First-principles data

CsAuTe (Pmma); r2SCAN+rVV10 shifted to the HSE06 gap; calculated blueshift of the absorption onset from the bandgap: 0.51 eV; photon energy at which the direct absorption coefficient reaches 10 μm⁻¹: 2.67 eV; direct-transition absorption coefficient α(589 nm): 0.076 per μm; maximum theoretical PV efficiency for a 0.5-micrometer-thick absorber (direct absorption only): 13.2 %
Li3Sm3ZrSe8 (R-3m); r2SCAN+rVV10 shifted to the HSE06 gap (remark: 4f levels left out); calculated blueshift of the absorption onset from the bandgap: 0.50 eV; photon energy at which the direct absorption coefficient reaches 10 μm⁻¹: 2.91 eV; direct-transition absorption coefficient α(589 nm): 0.42 per μm; maximum theoretical PV efficiency for a 0.5-micrometer-thick absorber (direct absorption only): 14.4 %
RaTl2Po2 (R-3m); r2SCAN shifted to the HSE06 gap with spin–orbit coupling; calculated blueshift of the absorption onset from the bandgap: 0.11 eV; photon energy at which the direct absorption coefficient reaches 10 μm⁻¹: 1.51 eV; direct-transition absorption coefficient α(589 nm): 36 per μm; maximum theoretical PV efficiency for a 0.5-micrometer-thick absorber (direct absorption only): 29.4 %
Mg4W2O9 (C2/c); r2SCAN+U shifted to the HSE06 gap; calculated blueshift of the absorption onset from the bandgap: 0.35 eV; photon energy at which the direct absorption coefficient reaches 10 μm⁻¹: 4.74 eV; direct-transition absorption coefficient α(589 nm): 5.7 per μm; maximum theoretical PV efficiency for a 0.5-micrometer-thick absorber (direct absorption only): 16.8 %
Hf2Ni2InSb (I-42d); r2SCAN shifted to the HSE06 gap; calculated blueshift of the absorption onset from the bandgap: 0.30 eV; photon energy at which the direct absorption coefficient reaches 10 μm⁻¹: 1.32 eV; direct-transition absorption coefficient α(589 nm): 45 per μm; maximum theoretical PV efficiency for a 0.5-micrometer-thick absorber (direct absorption only): 10.2 %
CaCd5O6 (C2/m); r2SCAN shifted to the HSE06 gap; calculated blueshift of the absorption onset from the bandgap: 1.17 eV; photon energy at which the direct absorption coefficient reaches 10 μm⁻¹: 3.18 eV; direct-transition absorption coefficient α(589 nm): 0.070 per μm; maximum theoretical PV efficiency for a 0.5-micrometer-thick absorber (direct absorption only): 5.7 %
BaSrGaGeN (P21/m); r2SCAN+rVV10 shifted to the HSE06 gap; calculated blueshift of the absorption onset from the bandgap: 0.64 eV; photon energy at which the direct absorption coefficient reaches 10 μm⁻¹: 1.27 eV; direct-transition absorption coefficient α(589 nm): 23 per μm; maximum theoretical PV efficiency for a 0.5-micrometer-thick absorber (direct absorption only): 5.4 %
CaMgSnAs2 (Cmc21); r2SCAN+rVV10 shifted to the HSE06 gap; calculated blueshift of the absorption onset from the bandgap: 0.17 eV; photon energy at which the direct absorption coefficient reaches 10 μm⁻¹: 2.17 eV; direct-transition absorption coefficient α(589 nm): 9.3 per μm; maximum theoretical PV efficiency for a 0.5-micrometer-thick absorber (direct absorption only): 28.1 %
GaHPo (Cm); r2SCAN+rVV10 shifted to the HSE06 gap; calculated blueshift of the absorption onset from the bandgap: 0.10 eV; photon energy at which the direct absorption coefficient reaches 10 μm⁻¹: 2.63 eV; direct-transition absorption coefficient α(589 nm): 6.9 per μm; maximum theoretical PV efficiency for a 0.5-micrometer-thick absorber (direct absorption only): 26.9 %
W2MoSe4S2 (P3m1); r2SCAN+rVV10 shifted to the HSE06 gap; calculated blueshift of the absorption onset from the bandgap: 1.01 eV; photon energy at which the direct absorption coefficient reaches 10 μm⁻¹: 2.16 eV; direct-transition absorption coefficient α(589 nm): 8.1 per μm; maximum theoretical PV efficiency for a 0.5-micrometer-thick absorber (direct absorption only): 8.7 %
CeCdAsO (P4/nmm); r2SCAN shifted to the HSE06 gap; calculated blueshift of the absorption onset from the bandgap: 0.11 eV; photon energy at which the direct absorption coefficient reaches 10 μm⁻¹: 2.70 eV; direct-transition absorption coefficient α(589 nm): 8.3 per μm; maximum theoretical PV efficiency for a 0.5-micrometer-thick absorber (direct absorption only): 23.1 %
NaCeMoO4 (Imma); r2SCAN+U shifted to the HSE06 gap; calculated blueshift of the absorption onset from the bandgap: 0.12 eV; photon energy at which the direct absorption coefficient reaches 10 μm⁻¹: 2.44 eV; direct-transition absorption coefficient α(589 nm): 1.1 per μm; maximum theoretical PV efficiency for a 0.5-micrometer-thick absorber (direct absorption only): 18.7 %
Na7U5Si4O24 (P-1); r2SCAN+U shifted to the HSE06 gap; calculated blueshift of the absorption onset from the bandgap: 1.67 eV; photon energy at which the direct absorption coefficient reaches 10 μm⁻¹: 5.04 eV; direct-transition absorption coefficient α(589 nm): 0.00 per μm; maximum theoretical PV efficiency for a 0.5-micrometer-thick absorber (direct absorption only): 2.9 %
CsMnSn3O8 (P1); r2SCAN+U shifted to the HSE06 gap; calculated blueshift of the absorption onset from the bandgap: 0.34 eV; photon energy at which the direct absorption coefficient reaches 10 μm⁻¹: 4.52 eV; direct-transition absorption coefficient α(589 nm): 0.00 per μm; maximum theoretical PV efficiency for a 0.5-micrometer-thick absorber (direct absorption only): 3.5 %
BaRuO5 (R-3c); r2SCAN shifted to the HSE06 gap; calculated blueshift of the absorption onset from the bandgap: 0.11 eV; photon energy at which the direct absorption coefficient reaches 10 μm⁻¹: 2.32 eV; direct-transition absorption coefficient α(589 nm): 0.00 per μm; maximum theoretical PV efficiency for a 0.5-micrometer-thick absorber (direct absorption only): 17.3 %
SrTiVO5 (C2/c); r2SCAN+U shifted to the HSE06 gap; calculated blueshift of the absorption onset from the bandgap: 0.40 eV; photon energy at which the direct absorption coefficient reaches 10 μm⁻¹: 3.58 eV; direct-transition absorption coefficient α(589 nm): 0.73 per μm; maximum theoretical PV efficiency for a 0.5-micrometer-thick absorber (direct absorption only): 15.7 %
CuUSn2S5 (Cmc21); r2SCAN+rVV10 shifted to the HSE06 gap; calculated blueshift of the absorption onset from the bandgap: 0.35 eV; photon energy at which the direct absorption coefficient reaches 10 μm⁻¹: 1.96 eV; direct-transition absorption coefficient α(589 nm): 12 per μm; maximum theoretical PV efficiency for a 0.5-micrometer-thick absorber (direct absorption only): 17.4 %
CrSnMoO6 (P42nm); r2SCAN+U shifted to the HSE06 gap; calculated blueshift of the absorption onset from the bandgap: 0.03 eV; photon energy at which the direct absorption coefficient reaches 10 μm⁻¹: 2.54 eV; direct-transition absorption coefficient α(589 nm): 4.3 per μm; maximum theoretical PV efficiency for a 0.5-micrometer-thick absorber (direct absorption only): 24.6 %
Na2MnIr2S6 (C2/m); r2SCAN shifted to the HSE06 gap; calculated blueshift of the absorption onset from the bandgap: 0.09 eV; photon energy at which the direct absorption coefficient reaches 10 μm⁻¹: 1.14 eV; direct-transition absorption coefficient α(589 nm): 14 per μm; maximum theoretical PV efficiency for a 0.5-micrometer-thick absorber (direct absorption only): 28.1 %
Sr2Ag2US6 (C2/m); r2SCAN+rVV10 shifted to the HSE06 gap; calculated blueshift of the absorption onset from the bandgap: 0.19 eV; photon energy at which the direct absorption coefficient reaches 10 μm⁻¹: 2.16 eV; direct-transition absorption coefficient α(589 nm): 5.5 per μm; maximum theoretical PV efficiency for a 0.5-micrometer-thick absorber (direct absorption only): 24.8 %
Rb3Y3NbS8 (R-3m); r2SCAN+rVV10 shifted to the HSE06 gap; calculated blueshift of the absorption onset from the bandgap: 0.16 eV; photon energy at which the direct absorption coefficient reaches 10 μm⁻¹: 1.50 eV; direct-transition absorption coefficient α(589 nm): 0.15 per μm; maximum theoretical PV efficiency for a 0.5-micrometer-thick absorber (direct absorption only): 18.5 %
RbLuGeSe3 (P21/m); r2SCAN+rVV10 shifted to the HSE06 gap; calculated blueshift of the absorption onset from the bandgap: 0.13 eV; photon energy at which the direct absorption coefficient reaches 10 μm⁻¹: 2.22 eV; direct-transition absorption coefficient α(589 nm): 2.9 per μm; maximum theoretical PV efficiency for a 0.5-micrometer-thick absorber (direct absorption only): 26.0 %
NiSi3P4 (I-42m); r2SCAN shifted to the HSE06 gap; calculated blueshift of the absorption onset from the bandgap: 0.38 eV; photon energy at which the direct absorption coefficient reaches 10 μm⁻¹: 1.84 eV; direct-transition absorption coefficient α(589 nm): 20 per μm; maximum theoretical PV efficiency for a 0.5-micrometer-thick absorber (direct absorption only): 21.6 %
PaHSe2 (R3m); r2SCAN+rVV10 shifted to the HSE06 gap; calculated blueshift of the absorption onset from the bandgap: 0.46 eV; photon energy at which the direct absorption coefficient reaches 10 μm⁻¹: 2.67 eV; direct-transition absorption coefficient α(589 nm): 0.00 per μm; maximum theoretical PV efficiency for a 0.5-micrometer-thick absorber (direct absorption only): 11.0 %
C10H18Cl3EuN2O5 (P-1); r2SCAN+rVV10 shifted to the HSE06 gap; calculated blueshift of the absorption onset from the bandgap: 0.00 eV; photon energy at which the direct absorption coefficient reaches 10 μm⁻¹: 5.08 eV; direct-transition absorption coefficient α(589 nm): 4.1 per μm; maximum theoretical PV efficiency for a 0.5-micrometer-thick absorber (direct absorption only): 15.4 %
BaSrAuI (R3m); r2SCAN+rVV10 shifted to the HSE06 gap; calculated blueshift of the absorption onset from the bandgap: 0.00 eV; photon energy at which the direct absorption coefficient reaches 10 μm⁻¹: 0.30 eV; direct-transition absorption coefficient α(589 nm): 57 per μm; maximum theoretical PV efficiency for a 0.5-micrometer-thick absorber (direct absorption only): 2.3 %
HoPSe4 (P-1); r2SCAN+rVV10 shifted to the HSE06 gap (remark: 4f levels left out); calculated blueshift of the absorption onset from the bandgap: 0.44 eV; photon energy at which the direct absorption coefficient reaches 10 μm⁻¹: 3.14 eV; direct-transition absorption coefficient α(589 nm): 0.61 per μm; maximum theoretical PV efficiency for a 0.5-micrometer-thick absorber (direct absorption only): 14.9 %
AuNb(PO4)2 (C2/m); r2SCAN shifted to the HSE06 gap; calculated blueshift of the absorption onset from the bandgap: 0.14 eV; photon energy at which the direct absorption coefficient reaches 10 μm⁻¹: 3.36 eV; direct-transition absorption coefficient α(589 nm): 0.00 per μm; maximum theoretical PV efficiency for a 0.5-micrometer-thick absorber (direct absorption only): 8.6 %
Na2UZrN4 (P2/m); r2SCAN shifted to the HSE06 gap; calculated blueshift of the absorption onset from the bandgap: 0.19 eV; photon energy at which the direct absorption coefficient reaches 10 μm⁻¹: 2.99 eV; direct-transition absorption coefficient α(589 nm): 0.00 per μm; maximum theoretical PV efficiency for a 0.5-micrometer-thick absorber (direct absorption only): 11.4 %
InPTe4 (P-42c); r2SCAN+rVV10 shifted to the HSE06 gap; calculated blueshift of the absorption onset from the bandgap: 0.66 eV; photon energy at which the direct absorption coefficient reaches 10 μm⁻¹: 2.06 eV; direct-transition absorption coefficient α(589 nm): 13 per μm; maximum theoretical PV efficiency for a 0.5-micrometer-thick absorber (direct absorption only): 17.8 %
Ca2MoO4 (Pbca); r2SCAN+U shifted to the HSE06 gap; calculated blueshift of the absorption onset from the bandgap: 0.22 eV; photon energy at which the direct absorption coefficient reaches 10 μm⁻¹: 3.01 eV; direct-transition absorption coefficient α(589 nm): 2.5 per μm; maximum theoretical PV efficiency for a 0.5-micrometer-thick absorber (direct absorption only): 13.3 %
CsHoHgTe3 (Cmcm); r2SCAN+rVV10 shifted to the HSE06 gap (remark: 4f levels left out); calculated blueshift of the absorption onset from the bandgap: 0.16 eV; photon energy at which the direct absorption coefficient reaches 10 μm⁻¹: 2.90 eV; direct-transition absorption coefficient α(589 nm): 2.6 per μm; maximum theoretical PV efficiency for a 0.5-micrometer-thick absorber (direct absorption only): 24.3 %